Calculated properties

GaN, silicon–boron defect pair (Si_Ga–B_Ga) | HSE06 | binding energy (positive if they attract) (B_Ga(0) + Si_Ga(+1) → B_Ga–Si_Ga(+1)): -0.07 eV
β-Si3N4, oxygen–vacancy defect pair (O_i–Vac_Si) | r2SCAN (remark: v_Si–O_i(-1) can rearrange into a lower defect; v_Si–O_i can rearrange into a lower defect; v_Si can rearrange into a lower defect) | binding energy (positive if they attract) (v_Si(-1) + O_i(0) → v_Si–O_i(-1)): 2.21 eV
α-Al2O3 (R-3c), C on Al's site next to Ga on Al's site | HSE06 (remark: C_Al–Ga_Al(-4) has rearranged away from the named sites; the host may rearrange around C_Al–Ga_Al(-4); C_Al–Ga_Al(-4) may not be converged; the host may rearrange around C_Al(-3)) | binding energy (positive if they attract) (C_Al(-3) + Ga_Al(-1) → C_Al–Ga_Al(-4)): 2.31 eV
ZnO, vacancy–tin defect pair (Vac_O–Sn_Zn) | HSE06 (remark: Sn_Zn–v_O(+4) may not be converged) | binding energy (positive if they attract) (Sn_Zn(+2) + v_O(+2) → Sn_Zn–v_O(+4)): -2.12 eV
4H-SiC (P63mc), P on C's site next to a vacancy of Si | HSE06 (remark: P_C–v_Si can rearrange into a lower defect; v_Si can rearrange into a lower defect) | binding energy (positive if they attract) (P_C(+1) + v_Si(-3) → P_C–v_Si(-2)): 3.60 eV
AlN, germanium–carbon defect pair (Ge_Al–C_N) | r2SCAN | binding energy (positive if they attract) (C_N(0) + Ge_Al(+1) → C_N–Ge_Al(+1)): 0.69 eV | binding energy (positive if they attract) (C_N(-1) + Ge_Al(+1) → C_N–Ge_Al(0)): 1.47 eV | binding energy (positive if they attract) (C_N(-1) + Ge_Al(-1) → C_N–Ge_Al(-2)): 0.16 eV
monoclinic HfO2, scandium–barium defect pair (Sc_Hf–Ba_Hf) | r2SCAN (remark: the host may rearrange around Ba_Hf–Sc_Hf(-1); the host may rearrange around Ba_Hf(0)) | binding energy (positive if they attract) (Ba_Hf(0) + Sc_Hf(-1) → Ba_Hf–Sc_Hf(-1)): 0.83 eV
zircon-type ZrSiO4, phosphorus–nitrogen defect pair (P_Si–N_O) | PBE0 | binding energy (positive if they attract) (N_O(+1) + P_Si(+1) → N_O–P_Si(+2)): -0.19 eV | binding energy (positive if they attract) (N_O(0) + P_Si(+1) → N_O–P_Si(+1)): 0.21 eV | binding energy (positive if they attract) (N_O(-1) + P_Si(+1) → N_O–P_Si(0)): 1.01 eV | binding energy (positive if they attract) (N_O(-1) + P_Si(-1) → N_O–P_Si(-2)): 0.19 eV